Simulation summary

When SnPd2RuSc4 in R-3m is calculated with r2SCAN, the bare conduction-electron plasma energy E_p is 3.11 eV, the lowest of the three principal unscreened plasma energies is 2.97 eV, the energy of the lowest plasmon mode is 12.95 eV, the solar absorptance at zero transmittance is 44 %, the fraction of daylight transmitted by a 10-nm-thick film is 35 % and the spectral width of the indefinite-permittivity range is 0.00 eV.
We ran r2SCAN on PtY6As2S3 in C2/m and found that its bare conduction-electron plasma energy E_p is 2.65 eV, its lowest of the three principal unscreened plasma energies is 1.89 eV, its energy of the lowest plasmon mode is 13.11 eV, its solar absorptance at zero transmittance is 57 %, its fraction of daylight transmitted by a 10-nm-thick film is 61 % and its spectral width of the indefinite-permittivity range is 0.00 eV.
We ran r2SCAN on Rh3Zr2Si4 in Cmce and found that its bare conduction-electron plasma energy E_p is 3.14 eV, its lowest of the three principal unscreened plasma energies is 2.62 eV, its energy of the lowest plasmon mode is 19.80 eV, its solar absorptance at zero transmittance is 47 %, its fraction of daylight transmitted by a 10-nm-thick film is 26 % and its spectral width of the indefinite-permittivity range is 0.00 eV.
When Rh2Mg2Y in P4/mbm is calculated with r2SCAN, the bare conduction-electron plasma energy E_p is 3.83 eV, the lowest of the three principal unscreened plasma energies is 3.27 eV, the energy of the lowest plasmon mode is 8.21 eV, the solar absorptance at zero transmittance is 44 %, the fraction of daylight transmitted by a 10-nm-thick film is 23 % and the spectral width of the indefinite-permittivity range is 0.00 eV.
When PdNbTiHf in P4mm is calculated with r2SCAN, the bare conduction-electron plasma energy E_p is 5.10 eV, the lowest of the three principal unscreened plasma energies is 3.95 eV, the energy of the lowest plasmon mode is 12.64 eV, the Q_LSP (−ε′/ε″) at 633 nm is 0.39, the solar absorptance at zero transmittance is 36 % and the fraction of daylight transmitted by a 10-nm-thick film is 24 %.
We ran r2SCAN on Ta4MoAs4 in I4/m and found that its bare conduction-electron plasma energy E_p is 2.70 eV, its lowest of the three principal unscreened plasma energies is 2.58 eV, its energy of the lowest plasmon mode is 21.78 eV, its solar absorptance at zero transmittance is 47 %, its fraction of daylight transmitted by a 10-nm-thick film is 25 % and its spectral width of the indefinite-permittivity range is 0.00 eV.
We ran r2SCAN on YRh4P2 in P42/mnm and found that its bare conduction-electron plasma energy E_p is 4.11 eV, its lowest of the three principal unscreened plasma energies is 3.28 eV, its energy of the lowest plasmon mode is 19.20 eV, its Q_LSP (−ε′/ε″) at 633 nm is 0.20, its solar absorptance at zero transmittance is 38 % and its fraction of daylight transmitted by a 10-nm-thick film is 21 %.
We ran r2SCAN on CuPdIrZr in Pmmm and found that its bare conduction-electron plasma energy E_p is 2.84 eV, its lowest of the three principal unscreened plasma energies is 2.78 eV, its energy of the lowest plasmon mode is 13.67 eV, its solar absorptance at zero transmittance is 41 %, its fraction of daylight transmitted by a 10-nm-thick film is 8 % and its spectral width of the indefinite-permittivity range is 0.00 eV.